When Rb2KYbF6 (space group P21/c) is calculated with r²SCAN, the quadrupole coupling size (K) is 0.779 MHz and the highest NQR line (K) is 0.400 MHz.
When Am3O3S (space group #148) is calculated with r²SCAN, the quadrupole coupling size (S) is 4.38 MHz and the highest NQR line (S) is 2.19 MHz.
When BaPdAg2 (space group #63) is calculated with r²SCAN, the quadrupole coupling size (Pd) is 166 MHz, the highest NQR line (Pd) is 49.4 MHz, the field gradient Vzz (Ag) is 8.66 ×10²¹ V/m² and the field gradient's asymmetry (Ag) is 0.10.
When Eu2Sc2Sn2O (space group #139) is calculated with r²SCAN, the quadrupole coupling size (O) is 0.149 MHz and the highest NQR line (O) is 0.045 MHz.
We ran r2SCAN+rVV10 on CsLi2TeI (space group I4mm) and found that its quadrupole coupling size (I) is 33.2 MHz and its highest NQR line (I) is 9.97 MHz.
When Cs2CoVSe4 (space group #70) is calculated with r2SCAN+rVV10, the quadrupole coupling size (Co) is 74.1 MHz, the highest NQR line (Co) is 15.7 MHz, the field gradient Vzz (V) is -2.59 ×10²¹ V/m², the field gradient's asymmetry (V) is 0.41, the quadrupole coupling size (V) is 3.25 MHz and the highest NQR line (V) is 0.685 MHz.
When Ta2V3Ga (space group #166) is calculated with r²SCAN, the quadrupole coupling size (V) is 3.88 MHz, the highest NQR line (V) is 0.814 MHz, the field gradient Vzz (Ga) is -5.30 ×10²¹ V/m², the field gradient's asymmetry (Ga) is 0.00, the quadrupole coupling size (Ga) is 21.9 MHz and the highest NQR line (Ga) is 11.0 MHz.
We ran r²SCAN on Y3GeO2 (space group #71) and found that its quadrupole coupling size (O) is 1.04 MHz and its highest NQR line (O) is 0.296 MHz.
We ran r²SCAN on La3PtIn3Ge2 (space group #189) and found that its quadrupole coupling size (In) is 203 MHz, its highest NQR line (In) is 33.8 MHz, its field gradient Vzz (Ge) is -14.3 ×10²¹ V/m², its field gradient's asymmetry (Ge) is 0.00, its quadrupole coupling size (Ge) is 67.6 MHz and its highest NQR line (Ge) is 11.3 MHz.
We ran r²SCAN on Ca2Pt2Cu (space group #71) and found that its quadrupole coupling size (Cu) is 30.4 MHz and its highest NQR line (Cu) is 16.0 MHz.
When Rb6Ba4Cu12Se13 (space group #204) is calculated with r2SCAN+rVV10, the quadrupole coupling size (Ba) is 41.4 MHz, the highest NQR line (Ba) is 20.7 MHz, the field gradient Vzz (Cu) is -3.05 ×10²¹ V/m², the field gradient's asymmetry (Cu) is 0.28, the quadrupole coupling size (Cu) is 16.2 MHz and the highest NQR line (Cu) is 8.22 MHz.
We ran r²SCAN on SrMgAu (space group #129) and found that its quadrupole coupling size (Mg) is 0.791 MHz and its highest NQR line (Mg) is 0.237 MHz.
We ran r2SCAN+rVV10 on CsUTaS6 (space group #149) and found that its quadrupole coupling size (S) is 4.37 MHz and its highest NQR line (S) is 2.28 MHz.
When Ag2SnGeSe4 (space group #31) is calculated with r2SCAN+rVV10, the quadrupole coupling size (Ge) is 12.6 MHz and the highest NQR line (Ge) is 1.98 MHz.
When Pd2AlBi (space group #123) is calculated with r²SCAN, the quadrupole coupling size (Al) is 3.32 MHz, the highest NQR line (Al) is 0.996 MHz, the field gradient Vzz (Bi) is 11.2 ×10²¹ V/m², the field gradient's asymmetry (Bi) is 0.00, the quadrupole coupling size (Bi) is 114 MHz and the highest NQR line (Bi) is 19.1 MHz.
When SrCaCu2Zn2 (space group #164) is calculated with r²SCAN, the quadrupole coupling size (Ca) is 0.823 MHz, the highest NQR line (Ca) is 0.176 MHz, the field gradient Vzz (Cu) is 3.23 ×10²¹ V/m², the field gradient's asymmetry (Cu) is 0.00, the quadrupole coupling size (Cu) is 17.2 MHz and the highest NQR line (Cu) is 8.59 MHz.